First-principles data

r²SCAN gives F on O's site next to La on Al's site in α-Al2O3 in R-3c (charge -1) a Bader charge of one Al atom 2.0 Å from the defect center of 2.46 e, a Bader charge of one Al atom 2.3 Å from the defect center of 2.45 e, a Bader charge of one O atom 2.4 Å from the defect center of -1.62 e, a Bader charge of one O atom 2.5 Å from the defect center of -1.62 e, a Bader charge of one Al atom 2.5 Å from the defect center of 1.50 e and a Bader charge of one O atom 2.6 Å from the defect center of -1.66 e.